Computed values

## fluorinated m-ZrO2(-111) with 18.0 F/nm², ligand transfer F* + Hhfac → hfac* + HF, which hands hfac to a top Zr atom (originally bonded to 5 F and 3 O), lateral cell area of 1.33 nm²
r²SCAN+rVV10 results
remark: the starting site has a lower form; the surface is metastable, as it has a lower form
O-Zr separation at the saddle point (bond formed in the reaction): 1.99 Å
H-F separation at the saddle point (bond formed in the reaction): 0.95 Å
H-O separation at the saddle point (bond broken in the reaction): 2.18 Å
F-Zr separation at the saddle point (bond broken in the reaction): 2.36 Å
lower bound on the imaginary-mode wavenumber of the transition state: 489 cm^-1